Simulation summary

| formula | space group | case | functional | remark | result |
|---|---|---|---|---|---|
| low quartz (silica) | - | substitutional niobium impurity at the silicon site, in its lowest form at each charge | HSE06 | the supercell may bias an open shell's anisotropy; not checked against measurements | transition level above the valence band top at a hydrostatic volume change of -1.5% (+1/0) 4.699 eV; transition level above the valence band top at a hydrostatic volume change of +1.5% (+1/0) 4.675 eV; transition level above the valence band top at -2% biaxial strain in the (001) plane (+1/0) 4.676 eV; transition level above the valence band top at +2% biaxial strain in the (001) plane (+1/0) 4.694 eV; transition level above the valence band top at -1% strain under uniaxial stress along [100] in the most favourable orientation (+1/0) 4.692 eV; transition level above the valence band top at +1% strain under uniaxial stress along [100] in the most favourable orientation (+1/0) 4.684 eV |
| IGZO | P2/m | vacancy–vacancy complex (V_O–V_O), with its cations ordered, on the O site with 1 Ga + 3 In neighbours at a mean 2.15 Å and the O site with 1 Ga + 3 In neighbours at a mean 2.15 Å, net spin 1 μB at charge +3 and 0 μB at charge +2 | HSE06 | one charge is never the lowest (negative U) | transition level above valence band (+3/+2) 1.49 eV; transition level below conduction band (+3/+2) 1.53 eV |